ωB97X-D3(BJ) run on gaseous SiEt(OMe)⁻, doublet, anion of: ethyl(methoxo)silicon finished: zero-point energy correction = 2.887 eV
ωB97X-D3(BJ) run on gaseous TiCl3I, name: trichloroiodotitanium finished: zero-point energy correction = 0.146 eV, lowest normal-mode frequency (harmonic) = 94 cm^-1, largest harmonic wavenumber = 520 cm^-1
ωB97X-D3(BJ) run on gaseous ReO2Cl3, name: trichlorodioxorhenium finished: zero-point energy correction = 0.303 eV, lowest normal-mode frequency (harmonic) = 46 cm^-1, largest harmonic wavenumber = 1111 cm^-1
ωB97X-D3(BJ) run on gaseous SiCl3Br⁺, doublet, cation of: bromotrichlorosilane finished: zero-point energy correction = 0.184 eV, lowest normal-mode frequency (harmonic) = 105 cm^-1, largest harmonic wavenumber = 730 cm^-1
ωB97X-D3(BJ) run on gaseous GeCl2(NH2)2⁻, doublet, anion of: diaminodichlorogermane finished: zero-point energy correction = 1.474 eV
ωB97X-D3(BJ) run on gaseous AlCl(NH3)⁻, doublet, in loosely held pieces, anion of: amminechloroaluminium (remark: the ion is at best metastable) finished: zero-point energy correction = 1.009 eV, lowest normal-mode frequency (harmonic) = 80 cm^-1, largest harmonic wavenumber = 3589 cm^-1
ωB97X-D3(BJ) run on gaseous Ni(CO)3(thf), name: tricarbonyl(tetrahydrofuran)nickel finished: zero-point energy correction = 3.898 eV
ωB97X-D3(BJ) run on gaseous SnH3(NMe2)⁻, doublet, anion of: (dimethylamido)trihydridotin (remark: the ion is at best metastable) finished: zero-point energy correction = 2.663 eV
ωB97X-D3(BJ) run on gaseous AlMe(AsH3)⁻, doublet, anion of: (arsine)(methyl)aluminium (remark: more diffuse functions might bind the anion more; the ion is at best metastable) finished: zero-point energy correction = 1.535 eV
ωB97X-D3(BJ) run on gaseous Ti(OEt)4, name: tetraethoxotitanium finished: zero-point energy correction = 7.708 eV
ωB97X-D3(BJ) run on gaseous GeCl3(SMe)⁺, doublet, cation of: trichloro(methanethiolato)germane finished: zero-point energy correction = 1.173 eV
ωB97X-D3(BJ) run on gaseous NiH(dmap), name: (1-dimethylamino-2-propoxo)hydridonickel finished: zero-point energy correction = 4.901 eV
ωB97X-D3(BJ) run on gaseous Ge(NMe2)2, name: bis(dimethylamido)germanium finished: zero-point energy correction = 4.508 eV
ωB97X-D3(BJ) run on gaseous SnH3Br⁻, doublet, anion of: bromotrihydridotin finished: zero-point energy correction = 0.496 eV, lowest normal-mode frequency (harmonic) = 127 cm^-1, largest harmonic wavenumber = 1814 cm^-1
ωB97X-D3(BJ) run on gaseous Fe(PF3)⁻, quartet, anion of: (trifluorophosphine)iron finished: zero-point energy correction = 0.242 eV, lowest normal-mode frequency (harmonic) = 127 cm^-1, largest harmonic wavenumber = 764 cm^-1
ωB97X-D3(BJ) run on gaseous Ti(OMe)4, name: tetramethoxotitanium finished: zero-point energy correction = 4.557 eV
ωB97X-D3(BJ) run on gaseous Zr(MeCp)2Me(OMe)⁺, doublet, cation of: methoxo(methyl)bis(methylcyclopentadienyl)zirconium finished: zero-point energy correction = 8.209 eV
ωB97X-D3(BJ) run on gaseous TiCl3(SMe), name: trichloro(methanethiolato)titanium finished: zero-point energy correction = 1.196 eV
ωB97X-D3(BJ) run on gaseous Hf(MeCp)2, name: bis(methylcyclopentadienyl)hafnium (remark: a ground state's spin is unsure) finished: zero-point energy correction = 6.095 eV
ωB97X-D3(BJ) run on gaseous SiMe3(CH2Ph)⁺, doublet, cation of: (benzyl)trimethylsilane finished: zero-point energy correction = 6.285 eV
ωB97X-D3(BJ) run on gaseous Bi(OH)3, name: trihydroxobismuth finished: zero-point energy correction = 1.067 eV, lowest normal-mode frequency (harmonic) = 142 cm^-1, largest harmonic wavenumber = 3862 cm^-1
ωB97X-D3(BJ) run on gaseous W(tBu)Cl5⁻, doublet, anion of: (tert-butyl)pentachlorotungsten finished: zero-point energy correction = 3.497 eV
ωB97X-D3(BJ) run on gaseous SbMe2⁺, singlet, cation of: dimethylantimony finished: zero-point energy correction = 1.950 eV
ωB97X-D3(BJ) run on gaseous MoBr(CO)2, name: bromodicarbonylmolybdenum (remark: a ground state's spin is unsure) finished: zero-point energy correction = 0.450 eV, lowest normal-mode frequency (harmonic) = 36 cm^-1, largest harmonic wavenumber = 2128 cm^-1